Simulation summary

ErMn2Si2 (space group #139) | r2SCAN | mean interband ε2 from 800 to 2500 nm 27
YRh2PdB (space group #123) | r2SCAN | mean interband ε2 from 800 to 2500 nm 20
Zr2PdCu (space group #123) | r2SCAN | mean interband ε2 from 800 to 2500 nm 46
Ag5Au2Ga2 (space group #12) | r2SCAN | mean interband ε2 from 800 to 2500 nm 37
Sr4PtAu3 (space group #25) | r2SCAN | mean interband ε2 from 800 to 2500 nm 15
VW2Mo2 (space group R-3m) | r2SCAN | mean interband ε2 from 800 to 2500 nm 31
NiRhCu4 (space group #123) | r2SCAN | mean interband ε2 from 800 to 2500 nm 42
Pd3Cu2B (space group #65) | r2SCAN | mean interband ε2 from 800 to 2500 nm 30
W5RuPt4 (space group #123) | r2SCAN | mean interband ε2 from 800 to 2500 nm 51
Sc2TiIr3 (space group #65) | r2SCAN | mean interband ε2 from 800 to 2500 nm 29
Pd6In2B (space group #123) | r2SCAN | mean interband ε2 from 800 to 2500 nm 47
ZrTiCo (space group P4/nmm) | r2SCAN | mean interband ε2 from 800 to 2500 nm 21
Ti4MnCo3 (space group #123) | r2SCAN | mean interband ε2 from 800 to 2500 nm 20
YRuRhGe2 (space group I-4m2) | r2SCAN | mean interband ε2 from 800 to 2500 nm 18
Mg2WIr5B2 (space group #127) | r2SCAN | mean interband ε2 from 800 to 2500 nm 26
SrPtSn2Si (space group I4mm) | r2SCAN | mean interband ε2 from 800 to 2500 nm 35
Ta4RuRh5 (space group #2) | r2SCAN | mean interband ε2 from 800 to 2500 nm 43
mertieite-II (Pd8Sb3) | r2SCAN | mean interband ε2 from 800 to 2500 nm 50
MgTiNi2Sn2 (space group #160) | r2SCAN | mean interband ε2 from 800 to 2500 nm 23
Rh5ZnAl4 (space group #123) | r2SCAN | mean interband ε2 from 800 to 2500 nm 23
Sc2Ru5B4 (space group Pbam) | r2SCAN | mean interband ε2 from 800 to 2500 nm 17
ScZr2InN (space group #123) | r2SCAN | mean interband ε2 from 800 to 2500 nm 20
YAgSn (space group P63mc) | r2SCAN | mean interband ε2 from 800 to 2500 nm 12
ordered Hf0.5Zr0.5Al3 (space group #107) | r2SCAN | mean interband ε2 from 800 to 2500 nm 24